Q: What does r2SCAN+rVV10 give for Cu(H2PO2)2 (P21/c)?
A: The in-plane me* is 11 m_0, the electron DOS effective mass is 9.6 m_0, the CB effective density of states at 300 K is 7.5e+20 per cm³, the energy separation to the next conduction band of the same spin is 0.00 eV, the exchange splitting between the conduction band minima of the two spin channels is 3.43 eV and the effective hole mass is 7.0 m_0.

Q: What does r2SCAN+rVV10 give for LaH₂I (P-3m1)?
A: The in-plane me* is 1.1 m_0, the electron DOS effective mass is 1.7 m_0, the CB effective density of states at 300 K is 5.5e+19 per cm³, the ΔE to next CB is 0.90 eV, the effective hole mass is 1.3 m_0 and the hole density-of-states effective mass is 2.1 m_0.

Task: estimate the r2SCAN+rVV10 result for SiTeS (P2₁/c).
Answer: in-plane me* 0.50 m_0, electron DOS effective mass 2.2 m_0, CB effective density of states at 300 K 8.1e+19 per cm³, ΔE to next CB 0.00 eV, effective hole mass 2.0 m_0 and hole effective mass parallel to the layers 2.3 m_0

Task: estimate the r2SCAN+rVV10 result for ScSe₂H (Pmn2₁).
Answer: in-plane me* 0.75 m_0, electron DOS effective mass 2.3 m_0, CB effective density of states at 300 K 8.8e+19 per cm³, ΔE to next CB 0.00 eV, effective hole mass 0.44 m_0 and hole effective mass parallel to the layers 0.32 m_0

Task: estimate the r2SCAN+rVV10 result for InSb2S4Cl (C2/m).
Answer: in-plane me* 0.34 m_0, electron DOS effective mass 1.0 m_0, CB effective density of states at 300 K 2.5e+19 per cm³, ΔE to next CB 0.03 eV, effective hole mass 1.3 m_0 and hole effective mass parallel to the layers 0.97 m_0

Task: estimate the r2SCAN+rVV10 result for the yttrium silver bismuth sulfide YAgBi₂S₅ (Cmc2₁).
Answer: in-plane me* 0.30 m_0, electron DOS effective mass 0.37 m_0, CB effective density of states at 300 K 5.6e+18 per cm³, ΔE to next CB 0.33 eV, effective hole mass 0.99 m_0 and hole effective mass parallel to the layers 0.67 m_0

Task: estimate the r2SCAN+rVV10 result for TaOCl₂ (tantalum oxydichloride) (C2/m).
Answer: in-plane me* 0.65 m_0, electron DOS effective mass 1.5 m_0, CB effective density of states at 300 K 4.5e+19 per cm³, ΔE to next CB 0.39 eV, effective hole mass 19 m_0 and hole effective mass parallel to the layers 21 m_0

Task: estimate the r2SCAN+rVV10 result for C₁₄H₉Cu₂N₅S₂ (P2₁).
Answer: in-plane me* 3.0 m_0, electron DOS effective mass 4.6 m_0, CB effective density of states at 300 K 2.5e+20 per cm³, ΔE to next CB 0.01 eV, effective hole mass 2.4 m_0 and hole effective mass parallel to the layers 1.7 m_0

Q: What does r2SCAN+rVV10 give for C₁₂H₁₄N₄O₄Zn (C2/c)?
A: The in-plane me* is 5.9 m_0, the electron DOS effective mass is 5.1 m_0, the CB effective density of states at 300 K is 2.9e+20 per cm³, the ΔE to next CB is 0.02 eV, the effective hole mass is 14 m_0 and the hole effective mass parallel to the layers is 9.3 m_0.

Q: What does r2SCAN+rVV10 give for Au2GeS3 (Cmc21)?
A: The in-plane me* is 0.49 m_0, the electron DOS effective mass is 0.73 m_0, the CB effective density of states at 300 K is 1.6e+19 per cm³, the ΔE to next CB is 0.67 eV, the effective hole mass is 0.64 m_0 and the hole effective mass parallel to the layers is 0.62 m_0.

Task: estimate the r2SCAN+rVV10 result for AlSHSe (Cm).
Answer: in-plane me* 0.30 m_0, electron DOS effective mass 1.1 m_0, CB effective density of states at 300 K 2.9e+19 per cm³, ΔE to next CB 1.24 eV, effective hole mass 1.1 m_0 and hole effective mass parallel to the layers 0.77 m_0

Task: estimate the r2SCAN+rVV10 result for SrB₂O(OH)₆·2H₂O (P-1).
Answer: in-plane me* 0.55 m_0, electron DOS effective mass 0.55 m_0, CB effective density of states at 300 K 1e+19 per cm³, ΔE to next CB 2.07 eV, effective hole mass 18 m_0 and hole effective mass parallel to the layers 15 m_0

Q: What does r2SCAN+rVV10 give for KC₆HO₄Cl₂·2H₂O (P2₁/c)?
A: The in-plane me* is 1.8 m_0, the electron DOS effective mass is 8.5 m_0, the CB effective density of states at 300 K is 6.2e+20 per cm³, the ΔE to next CB is 0.00 eV, the effective hole mass is 5.1 m_0 and the hole effective mass parallel to the layers is 3.6 m_0.

Task: estimate the r2SCAN+rVV10 result for MgGeSe₃ (P2₁/m).
Answer: in-plane me* 0.24 m_0, electron DOS effective mass 0.67 m_0, CB effective density of states at 300 K 1.4e+19 per cm³, ΔE to next CB 0.55 eV, effective hole mass 0.88 m_0 and hole effective mass parallel to the layers 0.61 m_0

Q: What does r2SCAN+rVV10 give for C9H4ClErN2O8 (P-1)?
A: The in-plane me* is 15 m_0, the electron DOS effective mass is 8.8 m_0, the CB effective density of states at 300 K is 6.6e+20 per cm³, the ΔE to next CB is 0.12 eV, the effective hole mass is 13 m_0 and the hole effective mass parallel to the layers is 10 m_0.

Q: What does r2SCAN+rVV10 give for CdC₂H₃PO₃·H₂O (Pmn2₁)?
A: The in-plane me* is 0.97 m_0, the electron DOS effective mass is 2.1 m_0, the CB effective density of states at 300 K is 7.8e+19 per cm³, the ΔE to next CB is 0.00 eV, the effective hole mass is 3.2 m_0 and the hole effective mass parallel to the layers is 2.2 m_0.